DD-r2SCAN gives Al on Zr's site next to Cl on O's site in monoclinic ZrO2 (P21/c) (in its lowest form at each charge) (remark: not checked against measurements) a charge-state transition level (0/-) referenced to the VBM of 5.55 eV, a dε(0/-1)/dP, referenced to the VBM of 19 meV/GPa and a pressure coefficient of the energy separation from the (0/-1) level up to the CBM of -17 meV/GPa.
DD-RSH-CAM predicts that Si_S in galena (PbS) (Fm3̄m) (remark: spin-orbit coupling matters here, and is left out; this method missed its lab check) has a charge-state transition level (-/2-) referenced to the VBM of 0.05 eV and a charge-state transition level (-/2-) under the CBM of 0.54 eV.
RPBE//r2SCAN+rVV10 predicts that the reaction Al* + 3 F* + 3 CF3COOH(g) → Al vacancy + Al(CF3COO)3(g) + 3 HF(g) at a top Al atom (originally bonded to 3 F and 3 O) on fluorinated α-Al2O3(0001), with 10.2 F per nm² (in a rebuilt form of the surface, 1.37 nm² cell) (remark: r2SCAN+rVV10 missed its lab check on which materials etch; the surface has many rebuilt forms, and lower ones may exist) has an energy change of the overall reaction per etched atom of 3.25 eV.
DFT-r2SCAN predicts that amorphous Si₂N₂O with one added Mn atom (total cell charge +2, mean over cells of the lowest-energy site) (remark: a learned potential made the glass; the guest binds to a flaw of the glass in some cells) has a Bader charge of Mn of 1.48 e and a net magnetic moment (spin) of 5 Bohr magnetons.
r2SCAN ΔSCF on HSE06 geometries predicts that a Si atom (bonded to 3 N at 1.67 to 1.74 Å and 1 O at 1.87 Å; 1.9 Å from the defect's centre; 2.1 Å into the amorphous Si2N2O from the interface) at an N vacancy (charge +1; 2.7 Å into the amorphous Si2N2O from the interface) in a stack of Si2N2O on Si(001) (remark: atoms' shifts narrowly missed their lab check; one small model of the interface; atoms move off their sites; the frozen core made Si's shifts 12% too large in test molecules) has a Si 2p CLS vs. the same atom with the defect absent of 1.25 eV.
RPBE//rev-vdW-DF2 predicts that the reaction Ru(Me-amd)2(CO)2* → Ru(CH3NC(CH3)NCH2)(Me-amd)(CO)2* + H* on Ru(0001) precovered with 13.2 Al per nm² (1.59 nm² cell, Me-amd: N,N'-dimethylacetamidinate) (remark: the barrier may be too high, as the path starts above the reactants' lowest state; the surface itself rearranges; the layer rearranges into a higher form than its reference, and a lower one may exist; the search may have missed a lower arrangement of the layer; the reactant is unbound in this method, so this means little) has an intrinsic activation energy of the surface step, from the adsorbed reactant of 2.40 eV.
PBEsol on rescaled r2SCAN geometries gives an isolated [110] nanowire with a diameter of 0.77 nm, made of tetragonal Ru₂Al₃ (I4/mmm) (longitudinal transport at 300 K, one 15-atom Al₉Ru₆ unit per period) (remark: not checked against measurements) a Sharvin conductance of 4.93 G₀, a conductance per unit cross-section in the ballistic limit of 0.822 ×10¹⁵ S/m², a ratio of ballistic conductance per cross-sectional area to that of the bulk of 1.59 and a bulk-normalized conductivity (CRTA, same τ as bulk) of 1.56.
r2SCAN+rVV10 gives the reaction O-Mg(C5H5)* + H2O2 → O-Mg(OOH)* + CpH (co-reactant's ligand exchange; following O-H* + MgCp2 → O-Mg(C5H5)* + CpH; the grafted Mg is bonded to one O and one OH of the surface) on α-cristobalite SiO₂(101) surface with 4.9 single silanol groups/nm² (simulation cell of area 1.63 nm²) a top of the slab's occupied states referenced to vacuum before the step of -5.92 eV, a slab ε_LUMO referenced to the vacuum level (before reaction) of -1.74 eV, a surface-normal dipole of the simulation cell at the TS minus that of the surface before reaction (positive outwards) of 0.28 e Å and a q_Hirshfeld(reacting Mg) at the TS of 0.48 e.
HSE06 ΔSCF on r2SCAN+rVV10 geometries gives an O atom (bonded to N and Si of the surface) of adsorbed atomic O on β-Si3N4(0001) with 6.0 F and 6.0 NH per nm² (coverage 0.67 per nm²) (remark: not checked against measurements; a bond of the surface opens) a ΔEB(O 1s) relative to O bound to 2 H in H₂O(g) of -2.07 eV.
RPBE predicts that the bcc Mo Σ19 (116)[11̄0] symmetric tilt grain boundary containing Zr (solute coverage of one atom per 0.61 nm²) (remark: only its sign in r2SCAN was checked against measurements) has a change in ideal work of separation per segregant atom, Rice-Wang thermodynamic model, segregant at its most favourable site on either fracture surface (negative if embrittling) of 0.24 eV.
optB88-vdW//rev-vdW-DF2 gives the dissociation of Si₃H₈* into SiH₃SiH₂* and SiH₃* on the Si-terminated TaSi₂(101̄2) slab precovered by N(CH₃)₂ at 3.9 per nm² (A = 1.53 nm²) (remark: not checked against measurements; an adsorbed state may be short-lived; it may split as it lands; the surface itself rearranges; the layer rearranges into a higher form than its reference, and a lower one may exist) a reaction energy for separately adsorbed reactants and products of -0.56 eV.
PBE0-D3(BJ)/SMD//B3LYP-D4 predicts that the aqueous cleavage of the Si-O bond of Si(OH)2-O in the ring Si(OH)2O(SiH2O)3 (a cluster model of SiO2) by HF with HCl (3 further explicit waters, etchant at 1 mol/L, its parts already together, an alternative to the lowest path found, associative path) (remark: this method missed its lab check) has an effective activation Gibbs energy at 25 °C (maximum rise above the lowest preceding minimum, reactants included) of 62.6 kJ mol⁻¹.
LAK on r2SCAN geometries predicts that an In atom (bonded to 6 O; to 5 O without the defect; 2.97 Å from the defect) at interstitial H (charge +1; as a hydroxyl; nearest metals Ga at 2.7 Å, Ga at 2.7 Å, In at 2.8 Å, In at 2.8 Å and In at 3.0 Å) in amorphous In-Ga-Zn-O (In:Ga:Zn = 4:1:1) (remark: such values missed their lab check, which had only other elements; a learned potential made the glass) has a ¹¹⁵In NQCC (C_Q) of -208 MHz.
r2SCAN on HSE06 geometries gives the B_Si–N_O center in sinoite (Si₂N₂O) (charge +1, spin 1/2, about C1 symmetry, nucleus: O with 2 Si at 1.60 to 1.64 Å, 4.02 Å from the atom with the most spin) a ¹⁷O quadrupole coupling constant of -5.14 MHz and a local spin population from Voronoi analysis of 0.007 electrons.
LAK on r2SCAN geometries gives an O atom (bonded to 1 In, 1 Ga and 1 Zn; 3.55 Å from the defect) at an O vacancy holding one H (charge +1; as H on metal; the missing O was bonded to 1 In, 1 Ga and 2 Zn; nearest metals Ga at 1.8 Å, Zn at 2.2 Å, In at 2.5 Å, Zn at 2.9 Å and Ga at 3.2 Å) in amorphous In-Ga-Zn-O (In:Ga:Zn = 1:1:2) (remark: such values missed their lab check; a learned potential made the glass) a ¹⁷O C_Q of 4.33 MHz.
PBE0-D3(BJ)/SMD//B3LYP-D4 with 12 explicit outer waters predicts that [Sc(C₂O₄)(H₂O)₅]⁺(aq) + C₂O₄²⁻(aq) ⇌ [Sc(C₂O₄)₂(H₂O)₃]⁻(aq) + 2 H₂O (ligand, in any protonation state: oxalate) (remark: the same calculation in ωB97M-V/SMD missed its lab check; the method's mean absolute error on like measurements is 3.3 log units) has a log K for binding at 25 °C of 6.8.